First-principles data

With HSE06 on r2SCAN geometries, we obtain for a Ga atom (bonded to 4 O; 3.75 Å from the defect) at an O vacancy (charge +2; the missing O was bonded to 1 Ga and 2 Zn; nearest metals Zn at 2.3 Å, Ga at 2.3 Å, Ga at 3.0 Å, Zn at 3.2 Å and Ga at 3.8 Å) in reduced-density amorphous InGaZnO4 (ρ = 5.53 g cm⁻³) (remark: such values missed their lab check; a learned potential made the glass; includes a lasting rearrangement of the glass) a NQCC C_Q for Ga-71 of -13.3 MHz.